First-principles data

Task: estimate the B3LYP result for CaMgSe$_2$ [P4/mmm, tetragonal] (-1.5% biaxial strain in the (100) plane, other dimensions held).
Answer: calculated bandgap 2.52 eV

Task: estimate the mTASK result for ZnHfN$_2$ [I$\bar{4}$2d, tetragonal] (+2.4% biaxial strain in the (001) plane).
Answer: calculated bandgap 3.35 eV

Q: What does HISS+SOC give for Rb$_2$Ca$_2$SbBi [P4mm, tetragonal] (-1.5% uniaxial strain along [100])?
A: The calculated bandgap is 1.59 eV.

Q: What does DFT (PBEsol) give for Zn2HfO4 [C2/m]?
A: The calculated bandgap is 2.74 eV.